PBE0 run on Y3Be2P4N11 (P4bm) finished: calculated band gap = 4.17 eV
DFT (r2SCAN) run on Na14Cd3Sb4O20 (No. 1), (1-10) slab (remark: may be polar) finished: surface energy = 0.73 J/m2
DFT (r2SCAN) run on hafnium mononitride (No. 194), (10-11) slab finished: work function = 3.15 eV [measured: HfN (Fm-3m): work function 3.7 eV]
r²SCAN+rVV10 run on Y3Ge5Br (No. 119) finished: magnetic moment = 0.00 μB/atom
r²SCAN+rVV10 run on Li3In7P8 (No. 119), (100) slab finished: ionization potential = 5.10 eV
B3LYP run on NiCd7Si8As12P4 (No. 1) finished: density = 4.57 g/cm³, energy above competing phases = 23 meV/atom
DFT (LDA) run on 4H-gallium(III) arsenide, (21-30) slab finished: surface energy = 0.80 J/m2 [measured: GaAs (F-43m): surface energy 0.76 J/m² ((110) face, fracture surface energy)]
DFT (r2SCAN) run on ScGeTe (No. 129), (001) slab finished: work function = 5.54 eV
DFT (r2SCAN) run on Y2Mg2B2N5Cl (No. 166) finished: magnetic moment = 0.00 μB/atom
r²SCAN+rVV10 run on orthorhombic PdSe2 (Pbca) finished: density = 6.69 g/cm³, energy above competing phases = 9 meV/atom, cohesive energy = 3.60 eV/atom [measured: density 6.77 g/cm³ (distorted pyrite-type orthorhombic)]
DFT (r2SCAN) run on Th2CTe (R-3m) finished: volume = 25.0 Å³/atom
DFT (r2SCAN) run on Cs2Hg3C22 (P2/m) finished: magnetic moment = 0.00 μB/atom